First-principles data

ScGaO3 (R-3)
functional: HSE
calculated minimum direct energy gap: 6.29 eV